Calculated properties

Compound & Symmetry & Method & Remark & Energy of mixing from FePt and RuPt in the P4/mmm structure [meV/atom] \\
\hline
tetragonal FeRu$_3$Pt$_4$ & I4/mmm & HSE06 & not the ground state; doubtful: a missing or small moment may come from starting with too little spin, or none & -81.94 \\